Task: estimate the r²SCAN+rVV10 result for Cs2NaYSb2 [#72] (at 300 K).
Answer: median free path (heat carriers) 26 nm, median speed (heat carriers) 1.5 km/s and median lifetime (heat carriers) 15 ps

Task: estimate the r²SCAN result for K2Cd2O3 [#14].
Answer: rms displacement along one axis at 0 K (K) 0.065 Å, rms displacement along one axis at 0 K (Cd) 0.042 Å and rms displacement along one axis at 0 K (O) 0.068 Å

Q: What does HSE06 + spin-orbit coupling give for electrons in Na2PdF4 [P21/c] (remark: The electrons are so heavy that they may hop rather than move in bands, which the calculation assumes)?
A: The Seebeck coefficient at 300 K (doping 1e+18 per cm³) is -856 μV/K, the Seebeck coefficient at 300 K (doping 1e+19 per cm³) is -658 μV/K, the Seebeck coefficient at 300 K (doping 1e+20 per cm³) is -459 μV/K and the Seebeck coefficient at 300 K (doping 1e+21 per cm³) is -258 μV/K.

Task: estimate the r²SCAN result for Ba4CaCu3O9 [Pm-3n].
Answer: nearest neighbours (Cu–O) 1.78 Å, nearest neighbours (Ca–O) 2.24 Å and nearest neighbours (Ba–O) 2.85 Å

Task: estimate the r²SCAN result for Rb2NaErF6 [Fm-3m].
Answer: formation energy -3.62 eV/atom

Q: What does r²SCAN give for Sr5(AsO4)3Cl apatite?
A: The rms displacement at 298 K (Sr, c) is 0.082 Å, the rms displacement at 298 K (Sr, perpendicular to c) is 0.101 Å, the rms displacement at 298 K (As, c) is 0.079 Å, the rms displacement at 298 K (As, perpendicular to c) is 0.079 Å, the rms displacement at 298 K (O, c) is 0.116 Å and the rms displacement at 298 K (O, perpendicular to c) is 0.126 Å.

Q: What does r²SCAN give for SrCu2SiSe4 [#23] (remark: has imaginary modes)?
A: The most imaginary phonon frequency is -46 cm-1, the highest phonon frequency is 427 cm-1 and the highest longitudinal phonon frequency at gamma is 424 cm-1.

Task: estimate the r²SCAN + spin-orbit coupling result for conduction-band electrons in Cs2NaErF6 [#225].
Answer: Seebeck coefficient at 900 K (doping 1e+18 per cm³) -536 μV/K, Seebeck coefficient at 900 K (doping 1e+19 per cm³) -339 μV/K and Seebeck coefficient at 900 K (doping 1e+20 per cm³) -157 μV/K

Task: estimate the r²SCAN result for PdF4 (palladium tetrafluoride) [#43] (at 600 K).
Answer: median free path (heat carriers) 7.6 nm, median speed (heat carriers) 2.2 km/s and median lifetime (heat carriers) 3.2 ps

Task: estimate the HSE result for HoP5 (holmium pentaphosphide) [#11].
Answer: undoped conductivity over relaxation time (best conducting, 300 K) 4.5e-06 ×10¹⁸ per Ω m s, undoped conductivity over relaxation time (best conducting, 600 K) 0.0084 ×10¹⁸ per Ω m s, undoped conductivity over relaxation time (best conducting, 900 K) 0.14 ×10¹⁸ per Ω m s, undoped conductivity over relaxation time (second, 300 K) 3.1e-06 ×10¹⁸ per Ω m s, undoped conductivity over relaxation time (second, 600 K) 0.0054 ×10¹⁸ per Ω m s and undoped conductivity over relaxation time (second, 900 K) 0.083 ×10¹⁸ per Ω m s

Q: What does HSE06 + spin-orbit coupling give for holes in AgGaOS [#14]?
A: The highest power factor over relaxation time (300 K) is 32 ×10¹⁰ W/(m K² s), the highest power factor over relaxation time (600 K) is 52 ×10¹⁰ W/(m K² s) and the highest power factor over relaxation time (900 K) is 65 ×10¹⁰ W/(m K² s).

Task: estimate the r²SCAN result for Sr2MnZrS5 [#36] (at 600 K).
Answer: lattice thermal conductivity (a) 1.2 W/(m K), lattice thermal conductivity (b) 0.65 W/(m K) and lattice thermal conductivity (c) 0.55 W/(m K)

Task: estimate the r²SCAN result for Ac6OsO12 [#148].
Answer: rms displacement along one axis at 298 K (Ac) 0.074 Å, rms displacement along one axis at 298 K (Os) 0.064 Å and rms displacement along one axis at 298 K (O) 0.093 Å

Task: estimate the HSE06 + spin-orbit coupling result for holes in ZnAs2 (zinc diarsenide) [#14].
Answer: highest power factor over relaxation time (300 K) 8.7 ×10¹⁰ W/(m K² s), highest power factor over relaxation time (600 K) 20 ×10¹⁰ W/(m K² s) and highest power factor over relaxation time (900 K) 31 ×10¹⁰ W/(m K² s)

Q: What does r²SCAN+U and HSE06 give for CsV3[BP2O8(OH)2]2·2H2O [#12]?
A: The electronic permittivity is 2.78, the ionic permittivity is 4.45, the refractive index is 1.67, the birefringence is 0.023, the reflectance below the gap is 0.063 and the electronic polarisability is 37.2 Å³ per formula unit.

Q: What does r²SCAN give for Ba4Ta2O9 [#165] (remark: has imaginary modes; without LO-TO splitting)?
A: The highest zone-center phonon frequency is 747 cm-1.